Calculated properties

Within PBEsol+D3(BJ), ordered Si0.5Ge0.1Sn0.4 (space group I-4m2) is found to have a G_H of 40.18 GPa, a Hill-averaged Young's modulus of 100.6 GPa, a C11 of 127.3 GPa, a C12 of 26.41 GPa and a C13 of 48.78 GPa. Within MACE-MPA-0 (machine-learned potential), TaZr2TiN4 (space group Cmmm) is found to have a G_H of 106.5 GPa, a Hill-averaged Young's modulus of 282.8 GPa, a Poisson's ratio (Voigt–Reuss–Hill average) of 0.328, a longitudinal wave velocity of the polycrystalline aggregate of 6.970 km/s, a polycrystalline shear wave velocity of 3.524 km/s and a Debye temperature Θ_D from the average sound velocity of 523.9 K. Within PET-OMat-S+D3(BJ) (machine-learned potential), Ca4Au4As3P (space group Cm) is found to have a G_H of 35.28 GPa, a Hill-averaged Young's modulus of 90.30 GPa, a Γ-point frequency of the computational cell's topmost phonon branch of 288.3 cm⁻¹, a mixing enthalpy with respect to P63mc CaAuAs and P63mc CaAuP of 4.241 meV/atom, a Poisson's ratio (Voigt–Reuss–Hill average) of 0.280 and a longitudinal wave velocity of the polycrystalline aggregate of 3.833 km/s. Within DFT-PBEsol, ordered Ca3Si0.5Ge0.5O (space group Fm-3m) is found to have a G_H of 53.60 GPa, a Hill-averaged Young's modulus of 125.8 GPa, a Γ-point frequency of the computational cell's topmost phonon branch of 392.1 cm⁻¹, a Poisson's ratio (Voigt–Reuss–Hill average) of 0.174, a longitudinal wave velocity of the polycrystalline aggregate of 6.682 km/s and a polycrystalline shear wave velocity of 4.198 km/s. Sc3Ru2Ni (space group Cmmm) was studied in PET-OMat-S (machine-learned potential), where its G_H equals 52.05 GPa, its Hill-averaged Young's modulus equals 137.5 GPa, its Poisson's ratio (Voigt–Reuss–Hill average) equals 0.321, its longitudinal wave velocity of the polycrystalline aggregate equals 5.420 km/s, its polycrystalline shear wave velocity equals 2.784 km/s and its Debye temperature Θ_D from the average sound velocity equals 366.1 K. HfSi2O6 (space group Cm) was studied in MACE-MPA-0 (machine-learned potential), where its G_H equals 77.97 GPa, its Hill-averaged Young's modulus equals 204.7 GPa, its Poisson's ratio (Voigt–Reuss–Hill average) equals 0.313, its longitudinal wave velocity of the polycrystalline aggregate equals 6.827 km/s, its polycrystalline shear wave velocity equals 3.564 km/s and its Debye temperature Θ_D from the average sound velocity equals 552.1 K. Within MACE-MPA-0 (machine-learned potential), NbIr3Si4 (space group R3) is found to have a G_H of 74.80 GPa, a Hill-averaged Young's modulus of 200.8 GPa, a C11 of 311.7 GPa, a C12 of 159.3 GPa, a C13 of 150.0 GPa and a C33 of 367.7 GPa. Within PET-OMat-S (machine-learned potential), ordered CsNa1.5Li0.5As (space group Pm) is found to have a G_H of 5.15 GPa, a Hill-averaged Young's modulus of 13.69 GPa, a Poisson's ratio (Voigt–Reuss–Hill average) of 0.328, a longitudinal wave velocity of the polycrystalline aggregate of 2.564 km/s, a polycrystalline shear wave velocity of 1.297 km/s and a Debye temperature Θ_D from the average sound velocity of 134.6 K. ErNbAl4 (space group F-43m) was studied in MACE-MPA-0 (machine-learned potential), where its G_H equals 81.24 GPa, its Hill-averaged Young's modulus equals 200.5 GPa, its C11 equals 228.7 GPa, its C12 equals 73.96 GPa, its C44 equals 83.91 GPa and its Poisson's ratio (Voigt–Reuss–Hill average) equals 0.234. Within SevenNet-l3i5 (machine-learned potential), Ni2Cu3Al3 (space group P-62m) is found to have a G_H of 46.24 GPa, a Hill-averaged Young's modulus of 125.2 GPa, a C11 of 211.9 GPa, a C12 of 133.6 GPa, a C13 of 111.5 GPa and a C33 of 170.2 GPa. Within PET-MAD-S 1.6 (machine-learned potential), Ti2SiN (space group P63/mmc) is found to have a G_H of 103.8 GPa, a Hill-averaged Young's modulus of 258.2 GPa, a C11 of 262.8 GPa, a C12 of 81.65 GPa, a C13 of 137.0 GPa and a C33 of 298.8 GPa. Within SevenNet-0+D3(BJ) (machine-learned potential), LuScGe2O7 (space group C2) is found to have a G_H of 48.69 GPa, a Hill-averaged Young's modulus of 130.2 GPa, a Poisson's ratio (Voigt–Reuss–Hill average) of 0.337, a longitudinal wave velocity of the polycrystalline aggregate of 5.979 km/s, a polycrystalline shear wave velocity of 2.964 km/s and a Debye temperature Θ_D from the average sound velocity of 421.3 K. Within PET-OMAD-S (machine-learned potential), Cd2Zn2SSe3 (space group P3m1) is found to have a G_H of 19.99 GPa, a Hill-averaged Young's modulus of 53.76 GPa, a C11 of 82.93 GPa, a C12 of 44.86 GPa, a C13 of 39.14 GPa and a C33 of 108.2 GPa. PbGe8Si3 (space group P3m1) was studied in DFT-PBEsol, where its G_H equals 39.69 GPa, its Hill-averaged Young's modulus equals 99.14 GPa, its C11 equals 121.8 GPa, its C12 equals 43.15 GPa, its C13 equals 29.56 GPa and its C33 equals 144.1 GPa. RuAl5 (space group Pmmm) was studied in MACE-MPA-0 (machine-learned potential), where its G_H equals 51.99 GPa, its Hill-averaged Young's modulus equals 136.9 GPa, its Poisson's ratio (Voigt–Reuss–Hill average) equals 0.317, its longitudinal wave velocity of the polycrystalline aggregate equals 6.685 km/s, its polycrystalline shear wave velocity equals 3.461 km/s and its Debye temperature Θ_D from the average sound velocity equals 467.2 K. Cs2HgSe (space group Fm-3m) was studied in DFT-PBEsol, where its G_H equals 8.30 GPa, its Hill-averaged Young's modulus equals 21.30 GPa, its C11 equals 22.12 GPa, its C12 equals 13.56 GPa and its C44 equals 12.89 GPa. CaAg2InS4 (space group I-42m) was studied in PET-MAD-S 1.6 (machine-learned potential), where its G_H equals 16.02 GPa, its Hill-averaged Young's modulus equals 43.81 GPa, its C11 equals 112.6 GPa, its C12 equals 58.17 GPa, its C13 equals 26.50 GPa and its C33 equals 73.11 GPa. Al2SSe2 (space group I41md) was studied in PET-OMat-S (machine-learned potential), where its G_H equals 19.05 GPa, its Hill-averaged Young's modulus equals 46.35 GPa, its C11 equals 70.34 GPa, its C12 equals 12.29 GPa, its C13 equals 10.36 GPa and its C33 equals 44.46 GPa. TiRu3 (space group Pm-3m) was studied in PET-OMAD-S (machine-learned potential), where its G_H equals 95.77 GPa, its Hill-averaged Young's modulus equals 255.7 GPa, its C11 equals 341.1 GPa, its C12 equals 216.2 GPa, its C44 equals 127.6 GPa and its Poisson's ratio (Voigt–Reuss–Hill average) equals 0.335. Ga4PBiSb2 (space group Pmm2) was studied in SevenNet-0 (machine-learned potential), where its G_H equals 15.51 GPa, its Hill-averaged Young's modulus equals 41.41 GPa, its Poisson's ratio (Voigt–Reuss–Hill average) equals 0.335, its longitudinal wave velocity of the polycrystalline aggregate equals 3.333 km/s, its polycrystalline shear wave velocity equals 1.662 km/s and its Debye temperature Θ_D from the average sound velocity equals 182.5 K. SrPbSO6 (space group P312) was studied in DFT (LDA), where its G_H equals 45.26 GPa, its Hill-averaged Young's modulus equals 119.3 GPa, its C11 equals 231.5 GPa, its C12 equals 136.7 GPa and its C13 equals 57.93 GPa. Within MACE-MPA-0 (machine-learned potential), K2SrMg2S4 (space group C2/m) is found to have a G_H of 11.75 GPa, a Hill-averaged Young's modulus of 29.87 GPa, a Poisson's ratio (Voigt–Reuss–Hill average) of 0.272, a longitudinal wave velocity of the polycrystalline aggregate of 4.074 km/s, a polycrystalline shear wave velocity of 2.281 km/s and a Debye temperature Θ_D from the average sound velocity of 248.9 K. perovskite magnesium metagermanate (space group Pnma) was studied in MACE-MPA-0 (machine-learned potential), where its G_H equals 112.3 GPa, its Hill-averaged Young's modulus equals 281.1 GPa, its Poisson's ratio (Voigt–Reuss–Hill average) equals 0.252, its longitudinal wave velocity of the polycrystalline aggregate equals 8.185 km/s, its polycrystalline shear wave velocity equals 4.712 km/s and its Debye temperature Θ_D from the average sound velocity equals 735.0 K. Experimentally, MgGeO3 (ilmenite structure, R-3) has a longitudinal speed of sound of 7.97 km/s (polycrystal) and a transverse speed of sound of 4.21 km/s (polycrystal). Within PET-MAD-S 1.6 (machine-learned potential), In5P3As2 (space group R3m) is found to have a G_H of 27.16 GPa, a Hill-averaged Young's modulus of 70.98 GPa, a C11 of 103.7 GPa, a C12 of 42.75 GPa, a C13 of 36.55 GPa and a C33 of 111.7 GPa. Within PET-OMat-S (machine-learned potential), Pd5IrAg2 (space group P2/m) is found to have a G_H of 57.56 GPa, a Hill-averaged Young's modulus of 153.8 GPa, a Poisson's ratio (Voigt–Reuss–Hill average) of 0.336, a longitudinal wave velocity of the polycrystalline aggregate of 4.328 km/s, a polycrystalline shear wave velocity of 2.149 km/s and a Debye temperature Θ_D from the average sound velocity of 287.0 K. Within MACE-MPA-0 (machine-learned potential), Zr2CoRh (space group P4/mmm) is found to have a G_H of 30.85 GPa, a Hill-averaged Young's modulus of 86.29 GPa, a C11 of 183.9 GPa, a C12 of 119.2 GPa, a C13 of 123.5 GPa and a C33 of 173.3 GPa. Within PET-MAD-S 1.6+D3(BJ) (machine-learned potential), Rb2AgAuSe2 (space group P-6m2) is found to have a G_H of 19.55 GPa, a Hill-averaged Young's modulus of 49.60 GPa, a C11 of 84.19 GPa, a C12 of 38.50 GPa, a C13 of 16.82 GPa and a C33 of 40.35 GPa. Within PET-OMat-S (machine-learned potential), CaYS2 (space group R-3m) is found to have a G_H of 45.55 GPa, a Hill-averaged Young's modulus of 112.7 GPa, a C11 of 129.0 GPa, a C12 of 35.70 GPa, a C13 of 49.31 GPa and a C33 of 114.8 GPa. Within PET-OMat-S (machine-learned potential), NbPtGe (space group P21/m) is found to have a G_H of 53.40 GPa, a Hill-averaged Young's modulus of 144.4 GPa, a Poisson's ratio (Voigt–Reuss–Hill average) of 0.352, a longitudinal wave velocity of the polycrystalline aggregate of 4.407 km/s, a polycrystalline shear wave velocity of 2.105 km/s and a Debye temperature Θ_D from the average sound velocity of 276.5 K. Within DFT-PBEsol, Na2CaHfTe4 (space group P2/m) is found to have a G_H of 18.62 GPa, a Hill-averaged Young's modulus of 46.57 GPa, a Poisson's ratio (Voigt–Reuss–Hill average) of 0.251, a longitudinal wave velocity of the polycrystalline aggregate of 3.208 km/s and a polycrystalline shear wave velocity of 1.851 km/s. Ti6PdAg (space group Pm-3) was studied in EAM (force field), where its G_H equals 15.58 GPa, its Hill-averaged Young's modulus equals 44.52 GPa, its C11 equals 201.4 GPa, its C12 equals 55.55 GPa, its C44 equals 0.88 GPa and its Poisson's ratio (Voigt–Reuss–Hill average) equals 0.429. Within DFT-PBEsol, TlAsTe2 (space group R3m) is found to have a G_H of 19.61 GPa, a Hill-averaged Young's modulus of 50.35 GPa, a C11 of 63.17 GPa, a C12 of 25.00 GPa, a C13 of 27.97 GPa and a C33 of 61.19 GPa.